First-principles data

Compound; Symmetry; Case; Method; Remark; Result
non-crystalline HfO2 layer over a non-crystalline InGaZn4O7 underlayer; -; "Hf atom (bonded to 5 O at 2.03 to 2.46 Å and 1 N at 2.08 Å; bonded to the added N; 0.3 Å into the amorphous HfO2 from the interface) at an O vacancy with added N (charge -1; 0.9 Å into the amorphous InGaZn4O7 from the interface) in a stack"; HSE06 ΔSCF; "atoms' shifts narrowly missed their lab check; one small model of the interface; the frozen core made Hf's shifts 21% too large in test molecules"; Hf 4f core-level shift with respect to the mean binding energy in the interior of a-HfO2 without the defect -0.44 eV
MIM structure with a monoclinic HfO2(010) dielectric, TiN(001) electrodes and 7.5 × 10¹⁴ cm⁻² of excess O; -; "Hf atom (bonded to 7 O at 2.01 to 2.30 Å; 3.1 Å from the defect's centre; 3.1 Å into the monoclinic HfO2(010) from the electrode's outer plane) at interstitial H (2.1 Å into the monoclinic HfO2(010) from the electrode's outer plane) in a stack"; PBEsol ΔSCF on r²SCAN geometries; "atoms' shifts narrowly missed their lab check; one small model of the interface; the frozen core made Hf's shifts 21% too large in test molecules"; "Hf 4f core-level shift relative to the same atom in the defect-free structure 0.33 eV; Hf 4f core-level shift in the initial-state approximation, with respect to the same atom in the absence of the defect 0.32 eV; final-state (screening) contribution to the Hf 4f binding energy shift relative to the same atom in the defect-free structure 0.01 eV"
monoclinic HfO2; P21/c; N on O's site next to interstitial Cu, charge 0, on the O site with 4 Hf at 2.14 to 2.25 Å, atom: Hf with 6 O at 2.08 to 2.33 Å, 1 N at 2.17 Å and 1 Cu at 2.56 Å, 2.2 Å from the defect; PBEsol ΔSCF on r²SCAN geometries; "such values missed their lab check, which had only other elements; the frozen core may make Hf's shifts 10 to 20% too large"; change in hafnium 4f binding energy from its perfect-crystal value -0.49 eV
HfO2/SiO2 on Si(110); -; "Hf atom (bonded to 5 O at 1.97 to 2.22 Å; 2.3 Å from the defect's centre; 1.4 Å into the amorphous HfO2 from the SiO2/HfO2 interface nearest the channel's upper face) at an O vacancy (charge 0; 0.6 Å into the amorphous SiO2 from the SiO2/HfO2 interface nearest the channel's upper face) in a stack"; HSE06 ΔSCF; "atoms' shifts narrowly missed their lab check; one small model of the interface; without the defect, a final state kept from drawing electrons into an empty level; a final state kept from drawing electrons into an empty level; the frozen core made Hf's shifts 21% too large in test molecules"; Hf 4f core-level shift relative to the same atom in the defect-free structure -0.41 eV
beta-Si3N4; P63/m; Hf on Si's site next to Hf on Si's site, charge 0, atom: Hf with 5 N at 1.98 to 2.65 Å, part of the defect; r²SCAN ΔSCF; "such values missed their lab check, which had only other elements; the frozen core may make Hf's shifts 10 to 20% too large"; "Hf 4f XPS chemical shift vs. Hf on the Si site (q = 0) -0.14 eV; Hf 4f BE shift due to initial-state effects, relative to the Hf-on-Si defect at q = 0 -0.10 eV; core-hole screening contribution to the Hf 4f binding-energy shift with respect to substitutional Hf_Si with charge 0 -0.04 eV"
hafnium silicate; #141; vacant O site neighboring a P dopant on a Si site, charge +1, atom: Hf with 7 O at 2.04 to 2.25 Å, 2.2 Å from the defect; PBEsol ΔSCF on r²SCAN geometries; "such values missed their lab check, which had only other elements; the frozen core may make Hf's shifts 10 to 20% too large"; change in hafnium 4f binding energy from its perfect-crystal value 0.45 eV
non-crystalline HfO2 layer over a non-crystalline InGaZnO4 underlayer; -; "Hf atom (bonded to 6 O at 1.98 to 2.29 Å; 2.3 Å from the defect's centre; 0.5 Å into the amorphous HfO2 from the interface) at an O vacancy (charge +2; 0.9 Å into the amorphous InGaZnO4 from the interface) in a stack"; r²SCAN ΔSCF on HSE06 geometries; "atoms' shifts narrowly missed their lab check; one small model of the interface; includes a wider rearrangement of the stack; the frozen core made Hf's shifts 21% too large in test molecules"; Hf 4f core-level shift with respect to the mean binding energy in the interior of a-HfO2 without the defect 0.53 eV